DFT results

Calculations on Sb3AsS6 (Pmc21) with HSE06 with spin-orbit coupling yield an Eg,dir − Eg (HSE06+SOC) of 0.03 eV and a spin–orbit lowering of the HSE06 gap Eg of 0.02 eV.
Calculations on delta-BIBO with HSE06 with spin-orbit coupling yield an Eg,dir − Eg (HSE06+SOC) of 0.05 eV and a spin–orbit lowering of the HSE06 gap Eg of 1.08 eV.
Calculations on thallium bismuth disulfide (TlBiS2) (P6_3/mmc) with HSE06 with spin-orbit coupling yield an Eg,dir − Eg (HSE06+SOC) of 0.00 eV and a spin–orbit lowering of the HSE06 gap Eg of 0.56 eV.
Calculations on Cs2CaSnBr6 (P21/c) with HSE06 with spin-orbit coupling yield an Eg,dir − Eg (HSE06+SOC) of 0.00 eV and a spin–orbit lowering of the HSE06 gap Eg of 0.23 eV.
With HSE06 with spin-orbit coupling, we obtain for Zn2In2Te5 (C2) an Eg,dir − Eg (HSE06+SOC) of 0.00 eV and a spin–orbit lowering of the HSE06 gap Eg of 0.30 eV.
With HSE06 with spin-orbit coupling, we obtain for PbSiC2 (P3m1) an Eg,dir − Eg (HSE06+SOC) of 0.02 eV and a spin–orbit lowering of the HSE06 gap Eg of 0.04 eV.
Calculations on ZrIBr2 (C2) with HSE06 with spin-orbit coupling yield an Eg,dir − Eg (HSE06+SOC) of 0.26 eV and a spin–orbit lowering of the HSE06 gap Eg of 0.01 eV.
With HSE06 with spin-orbit coupling, we obtain for bismuth trisulfide (Bi2S3) (R-3m) an Eg,dir − Eg (HSE06+SOC) of 0.00 eV and a spin–orbit lowering of the HSE06 gap Eg of 0.64 eV.